crystal  method  remark  result
gas-phase reaction HfCl3(NHMe) → HfHCl3 + HN=CH2  transition-state theory on r2SCAN-D4//PBE0-D3(BJ)  not checked against measurements; the saddle lies below the separated products  log10 of the high-pressure rate constant in s⁻¹ (200 °C) -9.4; log10 of the high-pressure rate constant in s⁻¹ (300 °C) -4.7; log10 of the high-pressure rate constant in s⁻¹ (400 °C) -2.0
dissociation of adsorbed CO2 into adsorbed CO and O on the N/Ti-terminated TiN(100) surface  r2SCAN+rVV10//rev-vdW-DF2  not checked against measurements  reaction energy (each species adsorbed separately) 0.15 eV